Calculated properties

PBE gives Sc₂GaAlN₄ (space group P4/mmm) (remark: doubtful: it includes the strain energy of another functional's geometry) a heat of formation of -1.12 eV/atom. PBE gives the ordered Mg₀.₅Zn₀.₅O (112̄0) surface (space group R3̄m) (film 4.6 angstroms in thickness) an E_vac − EF of 4.57 eV. PBEsol predicts that the A-type scandium sesquioxide (0001) surface (film 16.7 angstroms in thickness) has a surface energy σ of 0.61 J/m^2. PBE gives Gd₂LuScO₆ (space group P2₁/c) a Sc–neighbour distance averaged over the 6 closest atoms of 2.129 angstrom and a Lu–neighbour distance averaged over the 6 closest atoms of 2.218 angstrom. PBE gives Al3InGa2Sb6 (space group P1) a volume of 31.1 Å³ per atom. PBE gives the ordered Hf₀.₅Zr₀.₅O₂ (010) surface (space group Pmmn) (film 7.2 angstroms in thickness) an average nearest-neighbor distance ⟨dNN⟩ of 2.023 angstrom, a film thickness measured between the outermost atomic centers of 5.735 angstrom and a separation of the closest pair of atoms of 2.006 angstrom. PBEsol gives the point defect Bi(S) (site 2 of 2) in Mg₃S₂Se (space group P3m1) (sublattice concentration 1/8) (remark: doubtful: the moment doesn't fit the electron count, so bands are partly filled on this k-mesh) a total spin moment ms of the cell of 0.776 μB and a largest local magnetic moment (spin contribution) of 0.267 μB. PBE+D3(BJ) predicts that SnSSe (space group P3m1) has a heat of formation of -0.43 eV/atom. vdW-DF-cx predicts that the point defect Cl(O) in α-sodium cobalt oxide (Cl doping level: 25%) (remark: doubtful: the moment doesn't fit the electron count, so bands are partly filled on this k-mesh) has a total spin moment ms of the cell of 6.291 μB and a largest local magnetic moment (spin contribution) of 2.557 μB. LDA gives the (11-20) surface of CaAlAs (space group P3m1) (5.9 Å film) an ionization potential of 3.82 eV. r2SCAN predicts that the point defect Yᵢ× in LaYNb₂O₈ (space group C2) (supercell size: 24 atoms, reference: pure elements) (remark: doubtful: it includes the strain energy of another functional's geometry) has a formation energy E_f of 2.60 eV. PBE gives a (010) film of TaNb (about 14 Å thick ({110} on the underlying cubic axes)) a density of states N(E) averaged over approximately EF ± 0.2 eV of 1.289 states/eV per atom. SevenNet-0 (machine-learned potential) predicts that Ga₃As₂Sb (space group P3m1) has a volume of 25.7 Å³ per atom. RPBE predicts that a (111) film of NiCu2 (about 13 Å thick) has an E_vac − EF of 4.60 eV. PBEsol predicts that the point defect As(Se) in LiGaSSe (space group Pmn2₁) (As doping level: 25%) (remark: doubtful: the moment doesn't fit the electron count, so bands are partly filled on this k-mesh) has a total spin moment ms of the cell of 0.500 μB and a largest local magnetic moment (spin contribution) of 0.131 μB. PBEsol gives the point defect In(Al) (4-fold site) in SrAl₄ (space group I4/mmm) (sublattice concentration 1/20) an a-axis lattice constant of 4.440 angstrom, a lattice constant c of 11.21 angstrom, a ⟨d⟩ from the doped site to its 4 NNs of 2.749 angstrom and a lattice volume change on a per-atom basis of 1.378 %. vdW-DF-C09 predicts that Sb substituting for Bi in Bi2Pd (space group I4/mmm) (under -1.2% of biaxial strain in the (001) plane, 1 in 18) (remark: doubtful: it includes the strain energy of another functional's geometry) has an energy of substitution of 0.02 eV. PBE gives the point defect Va(Nb)× in HfTaNbC₃ (space group I4mm) (supercell size: 30 atoms) a density of states N(E) averaged over approximately EF ± 0.4 eV of 0.254 states/eV per atom. PBE gives Sc₂AlCu (space group P4/mmm) a density of states N(E) averaged over approximately EF ± 0.4 eV of 0.813 states/eV per atom and an E_mix (ref. ScCu and ScAl, both Pm3̄m) of 24.63 meV atom⁻¹. PBE0 gives ordered Sn₀.₀₆₂₅Ge₀.₀₆₂₅Si₀.₈₇₅ (space group P4̄2m) a theoretical maximum gap around the Fermi energy of 1.560 eV and a theoretical electronic gap between occupied and empty levels of 1.560 eV. LDA gives the VFeCoAl (110) surface (space group F4̄3m) (film 5.9 angstroms in thickness) a surface energy σ of 2.73 J/m^2. MACE-MPA-0+D3(BJ) (machine-learned potential) gives ordered InTe₀.₅Se₀.₅ (space group R3m) a volume of 32.6 Å³ per atom. PET-OMat-S (machine-learned potential) predicts that the VSiC₂ (112̄0) surface (space group P3m1) (film 4.7 angstroms in thickness) has a surface energy σ of 2.16 J/m^2. PBEsol predicts that P substituting for Si (site 7 of 8) in GeSi2 (space group P3m1) (12.5% P) has an a-axis lattice constant of 3.923 angstrom, a lattice constant c of 18.65 angstrom, a ⟨d⟩ from the doped site to its 4 NNs of 2.314 angstrom and a lattice volume change on a per-atom basis of -1.362 %. PBE+D3(BJ) gives HfVS4 (space group P2/m) a mean interlayer distance of 5.586 angstrom. LDA gives the columbium (110) surface (space group Im3̄m) (film 9.2 angstroms in thickness) an E_vac − EF of 4.76 eV. In the lab, the (110) surface of Nb (Im-3m) shows a work function of 4.33 eV ((110) face, photoelectric). rev-vdW-DF2 predicts that a 2D sheet of α-stannous selenide (space group Pnma) (2 layers thick) has a cleavage energy of 0.48 J/m^2. MS2 gives the point defect S(N) in willemite-II trisilicon tetranitride (sublattice concentration 1/16) (remark: doubtful) a total spin moment ms of the cell of 0.482 μB and a largest local magnetic moment (spin contribution) of 0.020 μB. PBE+D3(BJ) predicts that a 2D sheet of PbFCl-type calcium hydride bromide (2 layers thick) has an ionization potential of 6.87 eV. PBE predicts that Ga₂ScAlSe₆ (space group R3) has an orientationally averaged effective hole mass (harmonic average) of 0.859 m₀. PBEsol predicts that the (0001) surface of Ni2In3 (space group P-3m1) (16.1 Å film) (remark: doubtful: it includes the strain energy of another functional's geometry) has a surface energy σ of 1.24 J/m^2. LDA predicts that the point defect Va(Pd)× (site 1 of 2) in ordered Pd₃Zn₀.₅Hg₀.₅ (space group P6̄m2) (supercell size: 24 atoms) has an average outward displacement of the defect's nearest neighbors of -0.033 angstrom and a max. displacement of host atoms of 0.102 angstrom.